Computed values

compound; case; theory; remark; result
F–H bond cleavage in adsorbed HF, leaving F* and H*, on NiSi2(111) with Si termination; -; harmonic transition-state theory on rev-vdW-DF2; this method missed its lab check on barriers; "log10 of the forward rate constant in s⁻¹ (200 °C) 8.0; log10 of the forward rate constant in s⁻¹ (300 °C) 8.6; log10 of the forward rate constant in s⁻¹ (400 °C) 9.0; log10 of the backward rate constant in s⁻¹ (300 °C, per site at unit coverages) -4.3; log10 of the reaction probability per collision from the gas (300 °C) -3.6"
hexagonal gallium(III) nitride; Au incorporated on the Ga sublattice (Au_{Ga}), charge -2, atom: Ga with 4 N at 1.87 to 1.98 Å, 3.2 Å from the defect; r2SCAN ΔSCF; such values missed their lab check, which had only other elements; "core-level Ga 2p binding-energy shift (relative to the perfect crystal) -0.97 eV; initial-state part of the Ga 2p shift (relative to the perfect crystal) -0.95 eV; final-state (screening) part of the Ga 2p shift (relative to the perfect crystal) -0.02 eV"
gas-phase ion-pair formation e⁻ + MoCpH(CO)3 → MoCp(CO)3⁺ + H⁻ + e⁻; -; PBE0-D3(BJ)//ωB97X-D3(BJ); not checked against measurements; thermochemical threshold energy at 0 K 9.55 eV
gallium zinc oxide (amorphous, 2 Ga per 1 Zn); "O atom (bonded to 2 Ga and 1 Zn; 2.33 Å from the defect) at an O vacancy (charge 0; the missing O was bonded to 3 Ga; nearest metals Ga at 1.4 Å, Ga at 1.6 Å, Ga at 2.3 Å, Zn at 3.2 Å and Ga at 3.3 Å)"; HSE06 on r2SCAN geometries; "such values missed their lab check; a learned potential made the glass"; quadrupole coupling C_Q of ¹⁷O -4.31 MHz
low-density a-InGaZnO4 (ρ = 4.75 g/cm³); "O atom (bonded to 2 In and 1 Zn; 3.62 Å from the defect) at interstitial H (charge -1; as a hydroxyl; nearest metals Zn at 2.3 Å, In at 2.6 Å, In at 2.7 Å, In at 2.8 Å and Ga at 2.9 Å)"; r2SCAN meta-GGA; "such values missed their lab check; a learned potential made the glass; metals trap two of the electrons, and in HSE06 such forms are almost never as stable as charge +1; includes a lasting rearrangement of the glass"; "quadrupole coupling C_Q of ¹⁷O 4.51 MHz; field-gradient asymmetry η 0.67"
HfO2:Al,Ta (6.25 and 6.25 cat%, respectively) in the monoclinic P21/c phase; zero stress, one Hf28Al2Ta2O64 special quasirandom structure (SQS); HSE06 hybrid DFT; not checked against measurements; calculated band gap (counting any defect levels) 5.32 eV
bare Ru(0001) slab; "tetrakis(ethylmethylamido)hafnium adsorbed on a full inhibitor layer of acetic acid (bound by AcOH → C2H3O2* + ½ H2; 7.6 per nm²), less one molecule per cell,, 1.57 nm² of surface per supercell"; r2SCAN+rVV10; -; "shortest distance from the molecule's H to an inhibitor's H 2.20 Å; height of the precursor's Hf above the undisturbed layer's top heavy atom 3.9 Å; net Bader charge of the adsorbed molecule 0.01 e"
layered hexagonal (held flat) AlN with B on 4.17% of the cation sites; clamped to the wurtzite phase's (0001) plane at -3% biaxial strain, one quasi-random Al46B2N48 cell; r2SCAN+rVV10; not checked against measurements; "lattice constant a 2.990 Å; lattice constant c 4.786 Å"
a 2-atom Co cluster on Ir(111); lowest form found, unreacted with the surface; r2SCAN+rVV10; this method missed its lab check; "binding energy per atom against isolated adatoms (positive if bound) 0.04 eV; energy to detach one atom as an isolated adatom 0.09 eV; binding energy per atom against free atoms (positive if bound) 4.12 eV"
gaseous InH3(SMe2)⁻; doublet, in loosely held pieces, anion of: (dimethyl sulfide)trihydridoindium; ωB97X-D3(BJ); -; "Hirshfeld charge on the In atom 0.14 e; Hirshfeld spin population on the In atom 0.01"
La_Hf–V_O pair at the 180° (100) DW in polar o-phase HfO2 (Pca2_1); with the tetragonal pattern reversed and the polar layers in register, charge +1, defect at (0, 0, 0) and (0.25, -0.25, -0.25) of the non-polar parent's cell, 3-fold O site, one defect per 51 Å² of wall; r2SCAN+rVV10; "not checked against measurements; uncorrected for its images' field, which can attract the wall"; size of its energy difference between the two domains 0.251 eV
Hf0.5Zr0.5O2 in the tetragonal P42/nmc structure with Sc replacing 6.25% of the cations, charge-balanced by vacancies on 1.56% of the O sites; zero stress, one Hf15Zr15Sc2O63 special quasirandom structure (SQS); r2SCAN+rVV10; -; "mean Born effective charge of Sc 3.96 e; mean Born effective charge of Hf 5.29 e; mean Born effective charge of Zr 5.39 e; mean Born effective charge of O -2.67 e"
SiMe2Cl2 adsorbed on bare NiAl(110); coverage 1.08 per nm², reacted: split into SiC2H6Cl (on Al and Ni) and Cl (on Al and Ni), 1 Si-Cl bond opened; r2SCAN+rVV10; "this method missed its lab check; other products may be lower"; reactive adsorption energy from the gas (negative if exothermic) -1.19 eV
the reaction RhCl(CO)2* → Rh(CO)2* + Cl* on Rh(111) precovered with 7.9 CO per nm²; 1.01 nm² cell; r2SCAN+rVV10//rev-vdW-DF2; "the same calculation in rev-vdW-DF2 missed its lab check on clean surfaces' barriers; an adsorbed state may be short-lived; the barrier may be too high, as the path starts above the reactants' lowest state; the layer rearranges into a higher form than its reference, and a lower one may exist; the slab's lower magnetic state isn't used"; activation barrier from the adsorbed reactant 0.56 eV
amorphous SiO2 with an areal OH density of 4.1 groups/nm²; reaction O-H* + SiMe3Cl → O-SiMe3* + HCl (first ligand exchange), slab model with a 1.45 nm² lateral cell; transition-state theory on rev-vdW-DF2//r2SCAN+rVV10; "r2SCAN+rVV10 missed its lab check on barriers; one patch of a glass that a learned potential made; the reference surface relaxed to a lower form"; "log10 of the rate of crossing the barrier in s⁻¹ (from the gas at 1 Torr, per free site, 100 °C) -7.4; log10 of the rate of crossing the barrier in s⁻¹ (from the gas at 1 Torr, per free site, 200 °C) -5.9; log10 of the rate of crossing the barrier in s⁻¹ (from the gas at 1 Torr, per free site, 300 °C) -4.8; log10 of the rate of crossing the barrier in s⁻¹ (from the gas at 1 Torr, per free site, 400 °C) -4.0; log10 of the rate constant of crossing the barrier in s⁻¹ (from the adsorbed state, 100 °C) -6.0; log10 of the rate constant of crossing the barrier in s⁻¹ (from the adsorbed state, 200 °C) -2.4"
bare Si(100), with buckled dimers (p(2×2)); "band of the symmetric C-H stretch of CH2 bonded to C and N (the lower in wavenumber of 2 such; one mode per cell) at the reacting site after the step Hf(NEtMe)4 → Hf(NEtMe)3* + NEtMe*, 1.2 nm² cell"; DFT (PBEsol); "not checked against measurements; the product may have lower forms"; infrared intensity (per cell, field normal to the surface) 1.5 km/mol
Σ53 (6-41)[11-2] symmetric tilt grain boundary in bcc W; -; r2SCAN meta-GGA; not checked against measurements; work of separation 4.91 J/m²
reaction MoCl* → Mo* + Cl* on Si-terminated tetragonal MoSi2(112) precovered with 7.3 Si per nm²; slab area 1.24 × 10⁻¹⁴ cm² per cell; harmonic transition-state theory on r2SCAN+rVV10//rev-vdW-DF2; "the same calculation in rev-vdW-DF2 missed its lab check on clean surfaces' barriers; the surface itself rearranges; the layer rearranges into a higher form than its reference, and a lower one may exist; the saddle has no imaginary mode on a rigid slab; the search may have missed a lower arrangement of the layer"; "log10 of the forward rate constant in s⁻¹ (200 °C) 9.9; log10 of the forward rate constant in s⁻¹ (300 °C) 10.3; log10 of the forward rate constant in s⁻¹ (400 °C) 10.6"
atomic F adsorbed on fluorinated α-Al2O3(1-102), with 8.2 terminal F and 8.2 bridging F per nm²; coverage of 0.82 nm⁻²; rev-vdW-DF2//r2SCAN+rVV10; "not checked against measurements; the gap nearly closes, so it's sensitive to the cell and method; the clean slab may have lower forms; the surface is metastable, as it has a lower form; a bond of the surface opens"; "adsorption energy (negative if bound) -2.71 eV; adsorption energy (against half a free F2 molecule) -1.53 eV"
h-BN-like Al0.67Sc0.33N with 16.7% Ga substitution on the cation sublattice, layers constrained to be planar; Al24Sc16Ga8N48 SQS supercell, one configuration, coherent with wurtzite (0001) at +2% biaxial strain; r2SCAN+rVV10; -; "mean Bader charge of Al 2.51 e; mean Bader charge of Sc 1.87 e; mean Bader charge of Ga 1.69 e; mean Bader charge of N -2.16 e"
the aqueous half-reaction [Cu(C2F3O2)(H2O)5]⁺ + e⁻ ⇌ [Cu(C2F3O2)(H2O)3] + 2 H2O; ligand, in any protonation state: trifluoroacetate; PBE0-D3(BJ)/SMD//B3LYP-D4 with 12 explicit outer waters; the method's mean absolute error on like measurements is 0.19 V; standard reduction potential vs SHE 0.25 V
perovskite LaScO3; (111) film at +2% biaxial strain, space group P21/c, pseudocubic axes a ≤ b ≤ c, single domain at 0 K and fixed strain; r2SCAN+rVV10 with PBEsol's Born charges and ε∞; not checked against measurements; "lowest principal static permittivity 30.2; middle principal static permittivity 30.9; highest principal static permittivity 34.9"
interstitial H in amorphous In-Ga oxide (In:Ga = 2:1); mean over sites; r2SCAN meta-GGA; "a learned potential made the glass; not checked against measurements; the RPA puts such levels lower in energy; some of its traps are shallow in r2SCAN, and may ionise in a larger cell"; "transition level below conduction band (+1/-1) -1.15 eV; transition level below conduction band (+1/-1, after any downhill hop at each charge) -1.17 eV"
bare NiSi(010), in the setting Pnma, whose b is the shortest axis; "surface Ni atom (bonded to 4 Si, and to Cl of the adsorbate; 0.2 Å above the adsorbate-free surface's top heavy atom) beside intact adsorbed TaCl5, coverage 0.89 per nm²"; RPBE ΔSCF on r2SCAN+rVV10 geometries; "its lab check passed, but had no case like this; the thin slab distorts; the surface is metastable, as it has a lower form; at best metastable, as a reacted form is lower"; core-level Ni 2p3/2 binding-energy shift (relative to the substrate's own line) -0.80 eV
bare Mo(110) slab; "reaction Mo(CO)6 → Mo(CO)5* + CO* at a full inhibitor layer of methanethiol (bound by MeSH → CH3S* + ½ H2; 7.8 per nm²), less one molecule per cell,, 1.54 nm² supercell, gas pressure 10 Pa"; transition-state theory on r2SCAN+rVV10; "not checked against measurements; from a constrained structure, not a true saddle; other bonds change too; the inhibitors move aside, over an unknown barrier; with estimated vibrations"; "log10 of the prefactor of the reaction from the adsorbed state in s⁻¹ (250 °C) 9.0; log10 of the rate constant of the reaction from the adsorbed state in s⁻¹ (250 °C) -4.9"
clean Si0.5Ge0.5(001)-2×1; band of the antisymmetric Si-H stretch of SiH3 bonded to Si (one mode per cell) at the reacting site after the step SiH4(g) → SiH3* + H* (at the two atoms of one dimer (bare Si and bare Si)), computational cell 2.5 nm² in area; DFT (PBEsol); "not checked against measurements; the product may have lower forms"; infrared intensity (per cell, field normal to the surface) 1.3 km/mol
O segregated at the Σ5 (310)[001] symmetric tilt grain boundary in fcc Al; areal solute density 1/1.01 nm⁻²; RPBE; only its sign in r2SCAN was checked against measurements; Rice-Wang change in the work of separation per solute atom (negative if embrittling) (solute at its most stable site on either fracture surface) -0.44 eV
amorphous mixed oxide of indium, gallium and zinc in the atomic proportions 4:2:3; O atom (neighbours Zn at 2.02 Å (which has 5 O), Zn at 2.04 Å (4 O), In at 2.17 Å (6 O), In at 2.21 Å (5 O)), undefected host, quenched structure no. 3, broadening width 1 eV, energies corrected to reproduce the experimental peak in ZnO; r2SCAN with half a core hole; "not checked against measurements; a learned potential made the glass"; "peak cross-section of the O K-edge absorption (1st of 3 peaks) 1.30 Mb; peak cross-section of the O K-edge absorption (2nd of 3 peaks) 0.87 Mb; peak cross-section of the O K-edge absorption (3rd of 3 peaks) 0.77 Mb"
the reactant complex of the gas-phase ligand exchange TiCpCl3 + AlH3 → TiHCpCl2 + AlH2Cl; singlet; ωB97X-D3(BJ); -; "Ti-Cl distance (bond that the reaction breaks) 2.30 Å; Ti-Cl Mayer bond order (bond that the reaction breaks) 0.85; Al-H distance (bond that the reaction breaks) 1.60 Å; Al-H Mayer bond order (bond that the reaction breaks) 0.93; Ti-H distance (bond that the reaction forms) 3.62 Å; Ti-H Mayer bond order (bond that the reaction forms) 0.00"
dissociative electron ionisation of an isolated InClBr molecule giving neutral InCl, Br⁺ and 2 outgoing electrons; -; ωB97M-V//ωB97X-D3(BJ); not checked against measurements; thermochemical threshold energy at 0 K 13.03 eV
perovskite-structured KTaO3; P4mm phase, (001) film, biaxial strain of -3%, a ≤ b in pseudocubic notation; DFT (PBEsol); "the same calculation in r2SCAN+rVV10 missed its lab check; functionals give different space groups; r2SCAN+rVV10 missed a lab check of how strain shifts anatase's soft mode; the soft mode is very sensitive to the pseudopotentials"; "soft-mode frequency along a 172 cm-1; soft-mode frequency along b 172 cm-1; soft-mode frequency along c 278 cm-1; soft-mode share of the ionic permittivity along a 0.34; soft-mode share of the ionic permittivity along b 0.34; soft-mode share of the ionic permittivity along c 0.76"
amorphous Al2SiO5; reaction Si-O + NH3 → Si-NH2 + H-O of one molecule with one Si-O bond, mean over 3 typical bonds; rev-vdW-DF2 on r2SCAN+rVV10 geometries; "the same calculation in r2SCAN+rVV10 missed its lab check on reaction energies; a learned potential made the glass; the search is unsure in glasses with a metal; at some sites the attacked bond doesn't fully break"; reaction energy (from the free gas and the empty glass, negative if favourable) 1.33 eV